First-principles data

Mn4S3Se (Cm) by HSE06 (remark: not the ground state) → highest spin moment of any atom 4.572 μB
V4WCr (P4/mmm) by rVV10 → density of states N(E) averaged over approximately E<sub>F</sub> ± 0.4 eV 1.192 states/eV per atom